Calculated properties

When an O atom (bonded to 1 In and 2 Ga at 1.83 to 2.16 Å) in a-InGaO (In:Ga = 1:1) (defect-free, quenched sample 4) is calculated with r²SCAN with semicore states (remark: such values missed their lab check; a learned potential made the glass), the quadrupole coupling C_Q of ¹⁷O is 5.85 MHz.
We ran DFT (r2SCAN) on an O atom (bonded to 1 In, 1 Ga and 1 Zn; to 1 In, 1 Ga and 2 Zn without the defect; 3.61 Å from the defect) at an O vacancy holding one H (charge -1; as H on metal; the missing O was bonded to 1 In, 1 Ga and 1 Zn; nearest metals In at 2.0 Å, Zn at 2.1 Å, Ga at 2.6 Å, Ga at 3.2 Å and Zn at 3.5 Å) in a-InGaZnO (In:Ga:Zn = 1:2:1) (remark: such values missed their lab check; a learned potential made the glass; metals trap two of the electrons, and in HSE06 such forms are almost never as stable as charge +1; includes a lasting rearrangement of the glass) and found that its quadrupole coupling C_Q of ¹⁷O is 2.52 MHz and its field-gradient asymmetry η is 0.14.
When an O atom (bonded to 1 In, 1 Ga and 1 Zn at 1.82 to 2.16 Å) in a-InGaZnO (In:Ga:Zn = 2:2:1) (defect-free, quenched sample 1) is calculated with HSE06 on r²SCAN geometries (remark: such values missed their lab check; a learned potential made the glass), the quadrupole coupling C_Q of ¹⁷O is 4.64 MHz.
When an O atom (bonded to 3 In and 1 Ga; 3.97 Å from the defect) at interstitial H (charge +1; as a hydroxyl; nearest metals Ga at 2.4 Å, In at 2.4 Å, In at 2.7 Å, Zn at 2.8 Å and Zn at 3.0 Å) in a-InGaZnO (In:Ga:Zn = 2:1:2) is calculated with HSE06 on r²SCAN geometries (remark: such values missed their lab check; a learned potential made the glass), the quadrupole coupling C_Q of ¹⁷O is -1.30 MHz.
We ran LAK on r²SCAN geometries on an O atom (bonded to 1 In, 1 Ga and 2 Zn at 1.84 to 2.27 Å) in amorphous-phase InGaZnO₄ (defect-free, quenched sample 2) (remark: such values missed their lab check; a learned potential made the glass) and found that its quadrupole coupling C_Q of ¹⁷O is -2.91 MHz.
When an O atom (bonded to 1 In, 1 Ga and 1 Zn; to 1 In, 1 Ga and 2 Zn without the defect; 2.74 Å from the defect) at interstitial H (charge -1; as a hydroxyl; nearest metals Ga at 2.3 Å, Zn at 2.4 Å, Zn at 2.7 Å, Zn at 2.8 Å and In at 3.0 Å) in amorphous In-Ga-Zn oxide (In:Ga:Zn = 1:3:6) is calculated with DFT (r2SCAN) (remark: such values missed their lab check; a learned potential made the glass; metals trap two of the electrons, and in HSE06 such forms are almost never as stable as charge +1; the sign means little, as η is near 1), the quadrupole coupling C_Q of ¹⁷O is 3.37 MHz and the field-gradient asymmetry η is 0.91.
We ran DFT (r2SCAN) on an O atom (neighbours In at 2.10 Å (which has 4 O), In at 2.15 Å (6 O), In at 2.26 Å (6 O), In at 2.39 Å (4 O); 2.53 Å from the defect) at interstitial H (charge -1; as H on metal; nearest metals In at 1.8 Å, In at 2.7 Å, In at 2.7 Å, In at 3.1 Å and In at 3.1 Å) in amorphous In-Ga-Zn oxide (In:Ga:Zn = 10:1:1) (remark: such values missed their lab check; a learned potential made the glass; usually not the lowest form at this charge) and found that its quadrupole coupling C_Q of ¹⁷O is 2.17 MHz and its field-gradient asymmetry η is 0.40.
We ran LAK on r²SCAN geometries on an O atom (bonded to 3 In; 2.98 Å from the defect) at an O vacancy holding one H (charge -1; as H on metal; the missing O was bonded to 3 In and 1 Ga; nearest metals In at 2.0 Å, Ga at 2.1 Å, In at 2.5 Å, In at 3.3 Å and In at 3.6 Å) in amorphous In-Ga oxide (In:Ga = 3:1) (remark: such values missed their lab check; a learned potential made the glass; it may ionize in a larger cell; metals trap two of the electrons, and in HSE06 such forms are almost never as stable as charge +1; includes a lasting rearrangement of the glass) and found that its quadrupole coupling C_Q of ¹⁷O is 5.12 MHz.
When an O atom (bonded to 1 In and 2 Zn; 3.50 Å from the defect) at an O vacancy (charge 0; the missing O was bonded to 1 In and 3 Zn; nearest metals In at 1.6 Å, Zn at 1.8 Å, Zn at 2.3 Å, Zn at 2.4 Å and Ga at 3.6 Å) in a-InGaZnO (In:Ga:Zn = 1:1:2) is calculated with DFT (r2SCAN) (remark: such values missed their lab check; a learned potential made the glass), the quadrupole coupling C_Q of ¹⁷O is 4.30 MHz and the field-gradient asymmetry η is 0.28.
When an O atom (bonded to 4 In; 2.94 Å from the defect) at an O vacancy holding one H (charge +1; as H on metal; the missing O was bonded to 2 In and 1 Ga; nearest metals In at 2.0 Å, In at 2.2 Å, Ga at 2.9 Å, In at 3.3 Å and In at 3.9 Å) in a-InGaZnO (In:Ga:Zn = 4:1:1) is calculated with HSE06 on r²SCAN geometries (remark: such values missed their lab check; a learned potential made the glass; includes a lasting rearrangement of the glass), the quadrupole coupling C_Q of ¹⁷O is -2.09 MHz.
We ran LAK on r²SCAN geometries on an O atom (bonded to 1 Ga and 3 Zn; 2.61 Å from the defect) at an O vacancy holding one H (charge +1; as H on metal; the missing O was bonded to 1 Ga and 3 Zn; nearest metals Ga at 1.8 Å, Zn at 1.9 Å, Zn at 2.4 Å, Zn at 3.0 Å and Zn at 3.2 Å) in amorphous Ga-Zn oxide (Ga:Zn = 1:2) (remark: such values missed their lab check; a learned potential made the glass) and found that its quadrupole coupling C_Q of ¹⁷O is -2.17 MHz.
We ran LAK on r²SCAN geometries on an O atom (bonded to 1 In, 1 Ga and 1 Zn; 3.26 Å from the defect) at interstitial H (charge +1; as a hydroxyl; nearest metals Ga at 2.5 Å, In at 2.7 Å, In at 3.0 Å, In at 3.3 Å and Zn at 3.5 Å) in a-InGaZnO (In:Ga:Zn = 2:1:1) (remark: such values missed their lab check; a learned potential made the glass) and found that its quadrupole coupling C_Q of ¹⁷O is 4.33 MHz.